DFT results

Li4Sr3As2P2 [Immm] by r2SCAN + SOC -> valence-band spin splitting 0.00 meV, k-linear spin-splitting coefficient of the valence band 0.00 eV Å, CB spin splitting 0.00 meV, CB spin-splitting coefficient α 0.00 eV Å
TlHgIrCl₆ [P312, no. 149] by r2SCAN + SOC -> valence-band spin splitting 460 meV, CB spin splitting 220 meV
C₁₇H₁₅ClO [P1̄, no. 2] by r2SCAN + SOC -> valence-band spin splitting 0.00 meV, k-linear spin-splitting coefficient of the valence band 0.00 eV Å, CB spin splitting 0.00 meV, CB spin-splitting coefficient α 0.00 eV Å
Cs₂ThW₃O₁₂ [R3̄m, no. 166] by r2SCAN + SOC -> valence-band spin splitting 0.00 meV, k-linear spin-splitting coefficient of the valence band 0.00 eV Å, CB spin splitting 0.00 meV, CB spin-splitting coefficient α 0.00 eV Å
Sr₃CeTh₂P₆ [C2/m, no. 12] by r2SCAN + SOC -> valence-band spin splitting 0.00 meV, k-linear spin-splitting coefficient of the valence band 0.00 eV Å, CB spin splitting 0.00 meV, CB spin-splitting coefficient α 0.00 eV Å
Li₂SiOS₂ [Cmc2₁, no. 36] by r2SCAN + SOC -> valence-band spin splitting 1 meV, CB spin splitting 0.00 meV
Ba₄In₂O₇ [Cmcm, no. 63] by r2SCAN + SOC -> valence-band spin splitting 0.00 meV, k-linear spin-splitting coefficient of the valence band 0.00 eV Å, CB spin splitting 0.00 meV, CB spin-splitting coefficient α 0.00 eV Å
C14H18N4O12Zn [P-1] by r2SCAN + SOC -> valence-band spin splitting 0.00 meV, k-linear spin-splitting coefficient of the valence band 0.00 eV Å, CB spin splitting 0.00 meV, CB spin-splitting coefficient α 0.00 eV Å
C18H18O6Zn [C2] by r2SCAN + SOC -> valence-band spin splitting 0.00 meV, CB spin splitting 0.00 meV
C₅H₆N₄ [P1̄, no. 2] by r2SCAN + SOC -> valence-band spin splitting 0.00 meV, k-linear spin-splitting coefficient of the valence band 0.00 eV Å, CB spin splitting 0.00 meV, CB spin-splitting coefficient α 0.00 eV Å
Ac₂BiH₃ [C2/m, no. 12] by r2SCAN + SOC -> valence-band spin splitting 0.00 meV, k-linear spin-splitting coefficient of the valence band 0.00 eV Å, CB spin splitting 0.00 meV, CB spin-splitting coefficient α 0.00 eV Å
K₂H(BH₄) [Imm2, no. 44] by r2SCAN + SOC -> valence-band spin splitting 0.00 meV, CB spin splitting 0.00 meV
double perovskite LiLa₂TaO₆ by r2SCAN + SOC -> valence-band spin splitting 0.00 meV, k-linear spin-splitting coefficient of the valence band 0.00 eV Å, CB spin splitting 0.00 meV, CB spin-splitting coefficient α 0.00 eV Å
ordered CuBr₀.₅Cl₀.₅ [I4̄2d, no. 122] by r2SCAN + SOC -> valence-band spin splitting 0.00 meV, CB spin splitting 0.00 meV
CsGaH₂ [Pnma, no. 62] by r2SCAN + SOC -> valence-band spin splitting 0.00 meV, k-linear spin-splitting coefficient of the valence band 0.00 eV Å, CB spin splitting 0.00 meV, CB spin-splitting coefficient α 0.00 eV Å
ordered Rb₁.₅Li₀.₅CdH₄ [P3̄m1, no. 164] by r2SCAN + SOC -> valence-band spin splitting 0.00 meV, k-linear spin-splitting coefficient of the valence band 0.00 eV Å, CB spin splitting 0.00 meV, CB spin-splitting coefficient α 0.00 eV Å
RbBaBiO₄ [I4mm, no. 107] by r2SCAN + SOC -> valence-band spin splitting 3 meV, CB spin splitting 0.00 meV
C₇H₈BiBr₃Te [P2₁/c, no. 14] by r2SCAN + SOC -> valence-band spin splitting 0.00 meV, k-linear spin-splitting coefficient of the valence band 0.00 eV Å, CB spin splitting 0.00 meV, CB spin-splitting coefficient α 0.00 eV Å
Lu(CO₃)(OH) [P2₁2₁2₁, no. 19] by r2SCAN + SOC -> valence-band spin splitting 10 meV, k-linear spin-splitting coefficient of the valence band 0.06 eV Å, CB spin splitting 7 meV
antimony pentoxide [Pbam, no. 55] by r2SCAN + SOC -> valence-band spin splitting 0.00 meV, k-linear spin-splitting coefficient of the valence band 0.00 eV Å, CB spin splitting 0.00 meV, CB spin-splitting coefficient α 0.00 eV Å
NaTlSnBr₆ [P3̄1c, no. 163] by r2SCAN + SOC -> valence-band spin splitting 0.00 meV, k-linear spin-splitting coefficient of the valence band 0.00 eV Å, CB spin splitting 0.00 meV, CB spin-splitting coefficient α 0.00 eV Å
ordered Cs₁.₅Rb₀.₅MoO₄ [P3̄m1, no. 164] by r2SCAN + SOC -> valence-band spin splitting 0.00 meV, k-linear spin-splitting coefficient of the valence band 0.00 eV Å, CB spin splitting 0.00 meV, CB spin-splitting coefficient α 0.00 eV Å
Tl₂GeTe₃O₁₂ [R3̄m, no. 166] by r2SCAN + SOC -> valence-band spin splitting 0.00 meV, k-linear spin-splitting coefficient of the valence band 0.00 eV Å, CB spin splitting 0.00 meV, CB spin-splitting coefficient α 0.00 eV Å
Cs₃Pb₂P₇O₂₁ [P1̄, no. 2] by r2SCAN + SOC -> valence-band spin splitting 0.00 meV, k-linear spin-splitting coefficient of the valence band 0.00 eV Å, CB spin splitting 0.00 meV, CB spin-splitting coefficient α 0.00 eV Å
C₆H₁₁N₂O₄P [P1̄, no. 2] by r2SCAN + SOC -> valence-band spin splitting 0.00 meV, k-linear spin-splitting coefficient of the valence band 0.00 eV Å, CB spin splitting 0.00 meV, CB spin-splitting coefficient α 0.00 eV Å
CsGaSb₂ [C2/c, no. 15] by r2SCAN + SOC -> valence-band spin splitting 0.00 meV, k-linear spin-splitting coefficient of the valence band 0.00 eV Å, CB spin splitting 0.00 meV, CB spin-splitting coefficient α 0.00 eV Å
Cs₂PdBrCl₃ [Amm2, no. 38] by r2SCAN + SOC -> valence-band spin splitting 0.00 meV, CB spin splitting 0.00 meV
potassium lead tribromide [R3c, no. 161] by r2SCAN + SOC -> valence-band spin splitting 14 meV, k-linear spin-splitting coefficient of the valence band 0.39 eV Å, CB spin splitting 150 meV, CB spin-splitting coefficient α 1.2 eV Å
C₁₀H₂₄ClGaN₂O₂ [P1̄, no. 2] by r2SCAN + SOC -> valence-band spin splitting 0.00 meV, k-linear spin-splitting coefficient of the valence band 0.00 eV Å, CB spin splitting 0.00 meV, CB spin-splitting coefficient α 0.00 eV Å
CsRb₂PaS₄ [C2/m, no. 12] by r2SCAN + SOC -> valence-band spin splitting 0.00 meV, k-linear spin-splitting coefficient of the valence band 0.00 eV Å, CB spin splitting 0.00 meV, CB spin-splitting coefficient α 0.00 eV Å
C₆H₇N₃O [C2/c, no. 15] by r2SCAN + SOC -> valence-band spin splitting 0.00 meV, k-linear spin-splitting coefficient of the valence band 0.00 eV Å, CB spin splitting 0.00 meV, CB spin-splitting coefficient α 0.00 eV Å
Ce(CO₃)₂ [I4̄2d, no. 122] by r2SCAN + SOC -> valence-band spin splitting 1 meV, CB spin splitting 83 meV